{"compound": "Fr2LiMoI6", "space_group": "Fm-3m", "method": "r2SCAN+U+rVV10", "electron DOS mass mde [m_e]": 0.74, "conduction band effective density of states Nc at 300 K [cm⁻³]": 1.6e+19, "CB1–CB2 separation within the CBM spin channel [eV]": 0.33, "mh [m_e]": 1.1, "mh* (DOS) [m_e]": 4.1, "valence band effective density of states Nv at 300 K [cm⁻³]": 2.1e+20}
{"compound": "Ba3Sr3Sb2As4", "space_group": "#189", "method": "r2SCAN+rVV10", "electron DOS mass mde [m_e]": 0.51, "conduction band effective density of states Nc at 300 K [cm⁻³]": 9.1e+18, "energy separation between the two lowest conduction bands [eV]": 0.16, "mh [m_e]": 0.72, "mh* (DOS) [m_e]": 1.1, "valence band effective density of states Nv at 300 K [cm⁻³]": 3e+19}
{"compound": "NaLiYCl5", "space_group": "#15", "method": "r2SCAN+rVV10", "electron DOS mass mde [m_e]": 4.5, "conduction band effective density of states Nc at 300 K [cm⁻³]": 2.4e+20, "energy separation between the two lowest conduction bands [eV]": 0.03, "mh [m_e]": 4.7, "mh* (DOS) [m_e]": 8.0, "valence band effective density of states Nv at 300 K [cm⁻³]": 5.6e+20}
{"compound": "BaVF5", "space_group": "C2/c", "method": "r2SCAN+U", "electron DOS mass mde [m_e]": 21, "conduction band effective density of states Nc at 300 K [cm⁻³]": 2.4e+21, "CB1–CB2 separation within the CBM spin channel [eV]": 1.18, "mh* (DOS) [m_e]": 41, "valence band effective density of states Nv at 300 K [cm⁻³]": 6.5e+21, "ΔE to next VB (same spin) [eV]": 0.27}
{"compound": "LaAg(SeO4)2", "space_group": "#2", "method": "r²SCAN", "electron DOS mass mde [m_e]": 0.51, "conduction band effective density of states Nc at 300 K [cm⁻³]": 9.1e+18, "energy separation between the two lowest conduction bands [eV]": 1.05, "mh [m_e]": 5.2, "mh* (DOS) [m_e]": 9.1, "valence band effective density of states Nv at 300 K [cm⁻³]": 6.9e+20}
{"compound": "Na2LiCdBr5", "space_group": "#36", "method": "r2SCAN+rVV10", "electron DOS mass mde [m_e]": 0.34, "conduction band effective density of states Nc at 300 K [cm⁻³]": 5.1e+18, "energy separation between the two lowest conduction bands [eV]": 0.74, "mh [m_e]": 1.6, "mh* (DOS) [m_e]": 3.4, "valence band effective density of states Nv at 300 K [cm⁻³]": 1.6e+20}
{"compound": "Rb3SrCd2F9", "space_group": "#164", "method": "r²SCAN", "electron DOS mass mde [m_e]": 0.52, "conduction band effective density of states Nc at 300 K [cm⁻³]": 9.4e+18, "energy separation between the two lowest conduction bands [eV]": 2.50, "mh [m_e]": 1.8, "mh* (DOS) [m_e]": 10, "valence band effective density of states Nv at 300 K [cm⁻³]": 7.9e+20}
{"compound": "CaMoON2", "space_group": "#1", "method": "r²SCAN", "electron DOS mass mde [m_e]": 2.2, "conduction band effective density of states Nc at 300 K [cm⁻³]": 8.3e+19, "energy separation between the two lowest conduction bands [eV]": 0.31, "mh [m_e]": 1.2, "mh* (DOS) [m_e]": 2.3, "valence band effective density of states Nv at 300 K [cm⁻³]": 9e+19}